When Ta3Fe [Fm-3m] is calculated with RPBE, the density of states within about 0.4 eV of the Fermi level is 0.890 states/eV per atom.

When a 2D slab of brucite (MgH₂O₂) (1-layer-thick film) is calculated with rev-vdW-DF2, the electron affinity is 1.6 eV.

We ran PBE on a neutral Sn vacancy (site 4 of 4) in Sn₄Ge₂SeTe₅ [P3m1, trigonal] (36-atom supercell, referenced to the pure elements) and found that its formation energy is 0.9 eV.

When a Sn-on-Ga substitution in ordered Ga₀.₄Al₀.₆Sb [C2, monoclinic] (substitution level 1/6) is calculated with PW91 (remark: doubtful: it includes the strain energy of another functional's geometry), the substitution energy is 0.8 eV.

We ran PBEsol on the (112̄0) face of gallium aluminum phosphide GaAl₂P₃ [P3m1, trigonal] (3.9 Å thin film) and found that its electron affinity is 3.9 eV.

We ran HSE06@PBE on the (001) face of B1 magnesium selenide (13.6 Å thin film) and found that its electron affinity is 3.1 eV.

We ran SevenNet-0 (machine-learned potential) on Sc3CdAg2Sn3 [Amm2] and found that its bulk modulus is 74 GPa.

We ran r²SCAN on a neutral Zr-on-Hf antisite in Hf₂ZrCN₂ [P3̄m1, trigonal] (24-atom supercell, referenced to the pure elements) and found that its formation energy is 0.2 eV.

When MgB₂Si₂ [Pnnm, orthorhombic] is calculated with revPBE, the density of states within about 0.4 eV of the Fermi level is 0.276 states/eV per atom.

When a neutral Cu vacancy (site 1 of 4) in intermetallic Cu₆AlSn [Pmm2, orthorhombic] (32-atom supercell, referenced to the pure elements) is calculated with PBEsol, the formation energy is 0.8 eV.

When bulk AlP (F-43m) is measured, the smallest direct gap is 3.62 eV. When the (110) surface of zinc-blende AlP [F-43m] (5.8 Å film) is calculated with PBE0@PBE, the calculated smallest direct gap is 1.922 eV.

We ran r²SCAN on an Al-on-Si substitution (3-fold site) in tungsten ruthenium silicide WRuSi [P31m, trigonal] (substitution level 1/9) (remark: doubtful: the average over energy may be far from the value at the Fermi level itself, and can even change the other way) and found that its density of states within about 0.4 eV of the Fermi level is 0.792 states/eV per atom.